Q: What does r2SCAN give for TaAsP [P2/c] (+0.8% uniaxial strain along [010])?
A: The E(ε) − E(0) is 0.754 meV per atom and the uniaxial stress (+ tensile, − compressive) is 1.864 GPa.

Task: estimate the LDA+U result for tetragonal barium titanate (shear strain of +1.8% between the [100] and [001] directions) (remark: doubtful).
Answer: E(ε) − E(0) 1.632 meV per atom and tangential stress 2.338 GPa

Q: What does r2SCAN give for tetragonal GeS2 (germanium disulfide) [No. 122] (uniaxial strain ∥ [001]: +3%, transverse dimensions constant)?
A: The E(ε) − E(0) is 2.986 meV per atom and the uniaxial stress (+ tensile, − compressive) is 1.308 GPa.

Q: What does PBEsol give for monoclinic MgSr3Ba4Ge4 [No. 6] ((001) biaxial strain, ε = +1.5%)?
A: The E(ε) − E(0) is 1.994 meV per atom and the ⟨σ∥⟩ (tension positive) is 0.669 GPa.

Task: estimate the SevenNet-0 (machine-learned potential) result for monoclinic Mn3AsCl2Br [No. 6] ((010) biaxial strain, ε = -1%).
Answer: E(ε) − E(0) 0.545 meV per atom and ⟨σ∥⟩ (tension positive) -0.291 GPa

Q: What does MACE-MPA-0 (machine-learned potential) give for Ti3MoCo2Si3 [Amm2] (+1% biaxial strain in the (001) plane)?
A: The E(ε) − E(0) is 2.602 meV per atom and the ⟨σ∥⟩ (tension positive) is 3.010 GPa.

Q: What does r2SCAN give for V2MoSn [Ama2] (+1.5% biaxial strain in the (010) plane, other dimensions held)?
A: The E(ε) − E(0) is 8.902 meV per atom and the ⟨σ∥⟩ (tension positive) is 6.104 GPa.

Task: estimate the r2SCAN result for RbMgCuTe2 [I-4m2] (+1% uniaxial strain along [110]).
Answer: E(ε) − E(0) 0.224 meV per atom and uniaxial stress (+ tensile, − compressive) 0.246 GPa

Task: estimate the vdW-DF3-opt1 result for nevskite (bismuth monoselenide) (+1.5% strain applied along the [1-100] axis).
Answer: E(ε) − E(0) 0.783 meV per atom and uniaxial stress (+ tensile, − compressive) 0.741 GPa

Q: What does PBEsol give for hexagonal In3PtPd2Ti3 [No. 189] (uniaxial strain ∥ [0001]: +3.6%, transverse dimensions constant) (remark: doubtful)?
A: The E(ε) − E(0) is 7.601 meV per atom.

Task: estimate the r2SCAN result for monoclinic ScYN2 [No. 12] (uniaxial strain ∥ [010]: -4.5%, transverse dimensions constant).
Answer: E(ε) − E(0) 33.94 meV per atom and uniaxial stress (+ tensile, − compressive) -18.88 GPa

Task: estimate the LDA result for tetragonal MoCu2Se4 [No. 121] (shear strain of +1.2% between the [100] and [001] directions).
Answer: E(ε) − E(0) 0.109 meV per atom and tangential stress 0.140 GPa

Q: What does r2SCAN give for In2Al4As5Bi [P3m1] (-2.25% biaxial strain in the (0001) plane)?
A: The E(ε) − E(0) is 12.29 meV per atom and the ⟨σ∥⟩ (tension positive) is -3.451 GPa.

Q: What does PET-OMAD-S (machine-learned potential) give for monoclinic In5BAs6 [No. 6] ((001) biaxial strain, ε = +1%)?
A: The E(ε) − E(0) is 1.680 meV per atom and the ⟨σ∥⟩ (tension positive) is 1.092 GPa.

Q: What does r2SCAN+D3(BJ) give for trigonal Pt2SnS3Se3 [No. 156] ((0001) biaxial strain, ε = -2.4%)?
A: The E(ε) − E(0) is 14.93 meV per atom and the ⟨σ∥⟩ (tension positive) is -4.739 GPa.

Task: estimate the optB88-vdW result for trigonal PbSiP2 [No. 156] ((0001) biaxial strain, ε = -1.5%).
Answer: E(ε) − E(0) 4.826 meV per atom and ⟨σ∥⟩ (tension positive) -1.896 GPa

Task: estimate the GFN1-xTB (tight binding) result for MoPd8 [I4/mmm] (+0.75% biaxial strain in the (001) plane).
Answer: E(ε) − E(0) 0.740 meV per atom and ⟨σ∥⟩ (tension positive) 0.847 GPa

Task: estimate the r2SCAN result for trigonal Ag2CaBaAs2 [No. 164] (-1.5% strain applied along the [11-20] axis).
Answer: E(ε) − E(0) 1.841 meV per atom and uniaxial stress (+ tensile, − compressive) -1.555 GPa

Task: estimate the PBEsol result for orthorhombic GeSi2O6 [No. 21] ((001) biaxial strain, ε = +1.6%).
Answer: E(ε) − E(0) 2.451 meV per atom and ⟨σ∥⟩ (tension positive) 1.766 GPa

Task: estimate the r2SCAN+rVV10 result for monoclinic HfZrSe2Te2 [No. 10] (-1.5% strain applied along the [100] axis).
Answer: E(ε) − E(0) 0.669 meV per atom and uniaxial stress (+ tensile, − compressive) -0.530 GPa

Task: estimate the PET-OMat-S (machine-learned potential) result for Hf2RuAl3 [P63/mmc] (+3.6% uniaxial strain along [11-20], other dimensions held).
Answer: E(ε) − E(0) 14.76 meV per atom and uniaxial stress (+ tensile, − compressive) 7.425 GPa

Task: estimate the PBEsol+D3 result for triclinic Ga2MgSSe3 [No. 1] (-1% strain applied along the [001] axis).
Answer: E(ε) − E(0) 0.370 meV per atom and uniaxial stress (+ tensile, − compressive) -0.513 GPa

Task: estimate the SevenNet-0 (machine-learned potential) result for cesium silver bismuth chloride double perovskite [No. 225] (under biaxial strain of -2.25% in the (001) plane, other dimensions fixed).
Answer: E(ε) − E(0) 5.890 meV per atom and ⟨σ∥⟩ (tension positive) -1.393 GPa

Q: What does r2SCAN+D3(BJ) give for monoclinic C2H4O2SSe [No. 7] (-3% strain applied along the [010] axis)?
A: The E(ε) − E(0) is 0.744 meV per atom and the uniaxial stress (+ tensile, − compressive) is -0.689 GPa.

Q: What does rigid-ion Morse (force field) give for Sn3GeO8 [Immm] (-2.4% biaxial strain in the (001) plane)?
A: The E(ε) − E(0) is 24.68 meV per atom and the ⟨σ∥⟩ (tension positive) is -15.32 GPa.

Q: What does MACE-MPA-0 (machine-learned potential) give for 2H-silver aluminate (shear strain of +2.25% between the [0001] and [11-20] directions)?
A: The E(ε) − E(0) is 0.582 meV per atom and the tangential stress is 0.719 GPa.

Task: estimate the PET-OMAD-S (machine-learned potential) result for Zr3TiSe4 [Fdd2] (-0.8% biaxial strain in the (100) plane).
Answer: E(ε) − E(0) 1.746 meV per atom and ⟨σ∥⟩ (tension positive) -1.832 GPa

Task: estimate the non-SCC DFTB+LJ (tight binding) result for Chevrel-phase Mo3S4 (-1.5% strain applied along the [1-100] axis).
Answer: E(ε) − E(0) 1.481 meV per atom and uniaxial stress (+ tensile, − compressive) -1.465 GPa

Task: estimate the PET-OMat-S (machine-learned potential) result for tetragonal Al5NbTi2 [No. 139] (shear strain of +4.5% between the [100] and [001] directions).
Answer: E(ε) − E(0) 9.861 meV per atom and tangential stress 4.282 GPa

Q: What does PBEsol give for HgB2GeO6 [R-3] (-2.25% biaxial strain in the (11-20) plane, other dimensions held)?
A: The E(ε) − E(0) is 11.92 meV per atom and the ⟨σ∥⟩ (tension positive) is -8.774 GPa.

Q: What does PET-OMat-S (machine-learned potential) give for tetragonal PdRhAs [No. 129] (+0.8% strain applied along the [100] axis)?
A: The E(ε) − E(0) is 0.421 meV per atom and the uniaxial stress (+ tensile, − compressive) is 0.943 GPa.

Task: estimate the PET-MAD-S 1.6 (machine-learned potential) result for cubic Ba4AsS3 [No. 221] (under biaxial strain of +3.6% in the (111) plane, other dimensions fixed).
Answer: E(ε) − E(0) 24.35 meV per atom and ⟨σ∥⟩ (tension positive) 2.991 GPa